Simulation summary

DFT (r2SCAN) predicts that Nb2 Rh3 Zn1 (P4/mmm) has a bare plasma frequency ωpl of 6.23 eV, an RMS Fermi velocity of 5.57 ×10⁵ m/s, a ρ0λ product of 7.41 ×10⁻¹⁶ Ω m², a smallest intraband plasma frequency of 5.71 eV, a plasma frequency along the direction where it is highest of 6.48 eV and a ρλ product along the best axis of 6.64 ×10⁻¹⁶ Ω m². DFT (r2SCAN) predicts that B24 La1 Sr3 (Cmmm) has a bare plasma frequency ωpl of 3.10 eV, an RMS Fermi velocity of 8.55 ×10⁵ m/s, a ρ0λ product of 44.3 ×10⁻¹⁶ Ω m², a smallest intraband plasma frequency of 2.35 eV, a plasma frequency along the direction where it is highest of 3.44 eV and a ρλ product along the best axis of 35.9 ×10⁻¹⁶ Ω m². DFT (r2SCAN) gives Al2 Ga1 La6 (Immm) a bare plasma frequency ωpl of 1.65 eV, an RMS Fermi velocity of 1.70 ×10⁵ m/s, a ρ0λ product of 33.7 ×10⁻¹⁶ Ω m², a smallest intraband plasma frequency of 1.42 eV, a plasma frequency along the direction where it is highest of 1.78 eV and a ρλ product along the best axis of 30.3 ×10⁻¹⁶ Ω m². DFT (r2SCAN) gives Hf5 Ni1 Sn3 (P6₃/mcm) a bare plasma frequency ωpl of 2.96 eV, an RMS Fermi velocity of 2.91 ×10⁵ m/s, a ρ0λ product of 17.8 ×10⁻¹⁶ Ω m², a smallest intraband plasma frequency of 2.16 eV, a plasma frequency along the direction where it is highest of 4.12 eV and a ρλ product along the best axis of 10.2 ×10⁻¹⁶ Ω m². DFT (r2SCAN) predicts that Sc5CuAl4 (P4/mmm) has a bare plasma frequency ωpl of 3.24 eV, an RMS Fermi velocity of 3.73 ×10⁵ m/s, a ρ0λ product of 19.7 ×10⁻¹⁶ Ω m², a smallest intraband plasma frequency of 2.88 eV, a plasma frequency along the direction where it is highest of 3.41 eV and a ρλ product along the best axis of 18.5 ×10⁻¹⁶ Ω m². r2SCAN+rVV10 gives La1 Te6 Y5 (C2/m) a bare plasma frequency ωpl of 4.72 eV, an RMS Fermi velocity of 6.58 ×10⁵ m/s, a ρ0λ product of 15.3 ×10⁻¹⁶ Ω m², a smallest intraband plasma frequency of 4.42 eV, a plasma frequency along the direction where it is highest of 4.93 eV and a ρλ product along the best axis of 14.2 ×10⁻¹⁶ Ω m². DFT (r2SCAN) predicts that Ga2 Mg8 Rh1 (C2/m) has a bare plasma frequency ωpl of 4.98 eV, an RMS Fermi velocity of 7.81 ×10⁵ m/s, a ρ0λ product of 16.3 ×10⁻¹⁶ Ω m², a smallest intraband plasma frequency of 4.63 eV, a plasma frequency along the direction where it is highest of 5.18 eV and a ρλ product along the best axis of 15.3 ×10⁻¹⁶ Ω m². DFT (r2SCAN) gives Ga2 Nd3 Ni6 (Im-3m) a bare plasma frequency ωpl of 2.04 eV, an RMS Fermi velocity of 1.87 ×10⁵ m/s and a ρ0λ product of 24.5 ×10⁻¹⁶ Ω m². DFT (r2SCAN) gives Ca1 Ge2 La1 Pd5 (P4/mmm) a bare plasma frequency ωpl of 4.02 eV, an RMS Fermi velocity of 5.43 ×10⁵ m/s, a ρ0λ product of 17.7 ×10⁻¹⁶ Ω m², a smallest intraband plasma frequency of 3.56 eV, a plasma frequency along the direction where it is highest of 4.23 eV and a ρλ product along the best axis of 15.6 ×10⁻¹⁶ Ω m². DFT (r2SCAN) gives La2Pd4GaP3 (P-4m2) a bare plasma frequency ωpl of 3.98 eV, an RMS Fermi velocity of 5.32 ×10⁵ m/s, a ρ0λ product of 17.2 ×10⁻¹⁶ Ω m², a smallest intraband plasma frequency of 3.19 eV, a plasma frequency along the direction where it is highest of 4.32 eV and a ρλ product along the best axis of 14.7 ×10⁻¹⁶ Ω m². DFT (r2SCAN) predicts that Al3 Er2 Si2 (C2/m) has a bare plasma frequency ωpl of 4.38 eV, an RMS Fermi velocity of 7.20 ×10⁵ m/s, a ρ0λ product of 19.5 ×10⁻¹⁶ Ω m², a smallest intraband plasma frequency of 3.95 eV, a plasma frequency along the direction where it is highest of 4.71 eV and a ρλ product along the best axis of 17.5 ×10⁻¹⁶ Ω m². DFT (r2SCAN) predicts that C2 Si1 Sn1 Ti4 (P-6m2) has a bare plasma frequency ωpl of 4.27 eV, an RMS Fermi velocity of 4.83 ×10⁵ m/s, a ρ0λ product of 14.1 ×10⁻¹⁶ Ω m², a smallest intraband plasma frequency of 3.10 eV, a plasma frequency along the direction where it is highest of 4.74 eV and a ρλ product along the best axis of 11.3 ×10⁻¹⁶ Ω m². DFT (r2SCAN) predicts that C2 Hf4 S1 (R-3m) has a bare plasma frequency ωpl of 2.29 eV, an RMS Fermi velocity of 3.47 ×10⁵ m/s, a ρ0λ product of 36.0 ×10⁻¹⁶ Ω m², a smallest intraband plasma frequency of 1.05 eV, a plasma frequency along the direction where it is highest of 2.71 eV and a ρλ product along the best axis of 26.1 ×10⁻¹⁶ Ω m². DFT (r2SCAN) gives BaSr5Pt3 (P2/m) a bare plasma frequency ωpl of 1.53 eV, an RMS Fermi velocity of 3.32 ×10⁵ m/s, a ρ0λ product of 77.8 ×10⁻¹⁶ Ω m², a smallest intraband plasma frequency of 1.24 eV, a plasma frequency along the direction where it is highest of 1.65 eV and a ρλ product along the best axis of 57.5 ×10⁻¹⁶ Ω m². DFT (r2SCAN) gives As1 Zr2 (Pnma) a bare plasma frequency ωpl of 2.54 eV, an RMS Fermi velocity of 2.58 ×10⁵ m/s, a ρ0λ product of 21.1 ×10⁻¹⁶ Ω m², a smallest intraband plasma frequency of 2.17 eV, a plasma frequency along the direction where it is highest of 3.04 eV and a ρλ product along the best axis of 15.2 ×10⁻¹⁶ Ω m². DFT (r2SCAN) predicts that La1 Pd1 Sr1 (C2/m) has a bare plasma frequency ωpl of 2.27 eV, an RMS Fermi velocity of 3.06 ×10⁵ m/s, a ρ0λ product of 30.9 ×10⁻¹⁶ Ω m², a smallest intraband plasma frequency of 1.77 eV, a plasma frequency along the direction where it is highest of 2.69 eV and a ρλ product along the best axis of 22.7 ×10⁻¹⁶ Ω m².